Calculated properties

Cu2HgSiS2TeSe (P1, no. 1), -1.5% biaxial strain in the (001) plane / r2SCANh / calculated band gap 1.17 eV
Ag5Sn (R32) / HSE / calculated band gap 0.00 eV
Ta2Co (I4/mcm, no. 140) / GGA-PBEsol / calculated band gap 0.00 eV [expt.: band gap 0 eV (C16, a metal, no gap)]
FrMnSb (P4/nmm, no. 129) / HSE / calculated band gap 1.38 eV
Hf2Ti2SSe7 (P3m1, no. 156) / HSE (remark: doubtful) / calculated band gap 0.42 eV
LiTiRhGe (F-43m, no. 216), on the lattice of LiHfRhGe / DD-r2SCANH / calculated band gap 1.52 eV
MoO2 (Pbcn) / PBEsol+DMFT / calculated band gap 0.00 eV
TiMo2Mn (F-43m, no. 216) / GGA-PBEsol / calculated band gap 0.00 eV
BaLa2Ir (R-3m, no. 166) / HSE / calculated band gap 0.00 eV
Ti3Cu4 (I4/mmm, no. 139), +2.4% biaxial strain in the (001) plane / LDA (VWN) / calculated band gap 0.00 eV
CaScAl6 (P4/mmm, no. 123) / vdW-DF-C09 / calculated band gap 0.00 eV
stillwellite-type CaBPO5 / HSE / calculated band gap 7.40 eV
Mn3Cu2IrSi6 (C2/m, no. 12) / HSE / calculated band gap 0.00 eV
CuAuLi8 (I41/a, no. 88), +0.5% biaxial strain in the (001) plane / r²SCAN / calculated band gap 0.00 eV
Mn4C3O (Cmmm, no. 65) / HSE / calculated band gap 0.00 eV
Ge2ZrSnO6 (Pm, no. 6) / SOGGA11-X / calculated band gap 5.59 eV
InSb4Te7 (P-3m1, no. 164) / HSEsol / calculated band gap 0.00 eV
Ba2PrRuO6 (P4/mmm, no. 123) / HSE / calculated band gap 0.00 eV
CrPb4S2Te3 (I4mm) / HSE / calculated band gap 0.00 eV
La2FeIr4Sn3 (P-4m2, no. 115) / PBEsol+DMFT / calculated band gap 0.00 eV
PtCu4In (P-6m2, no. 187) / GGA-PBEsol / calculated band gap 0.00 eV
OsP (Pnma) / SG4 / calculated band gap 0.00 eV
MgTi2C (R-3m), +5.4% shear strain between [11-20] and [0001] / vdW-DF-cx / calculated band gap 0.00 eV
ordered Ga0.5Al0.5Se (I4/mcm, no. 140) / LAK / calculated band gap 0.69 eV
Hf3CoO (Cmcm) / r²SCAN / calculated band gap 0.00 eV
W2MoS2Se2Te2 (P3m1, no. 156), +1.5% biaxial strain in the (0001) plane / rev-vdW-DF2 / calculated band gap 0.00 eV
antiperovskite Sr3SnO (Pm-3m), +3% shear strain between [110] and [001] / HSE / calculated band gap 0.21 eV
Cs2AgCl (Cmcm) / r²SCAN / calculated band gap 0.00 eV
Ag2AlFeCl6I2 (P1, no. 1), spins alternating (010) planes / B1WC / calculated band gap 2.33 eV
CCl4 (C2/c, no. 15), at 8 GPa / RS-DDH / calculated band gap 6.62 eV
HfSnO4 (Pmn21), +3% uniaxial strain along [001] / GGA-PBEsol / calculated band gap 2.25 eV
Ba2AgCd4Al3 (P-4m2, no. 115) / HSEsol / calculated band gap 0.00 eV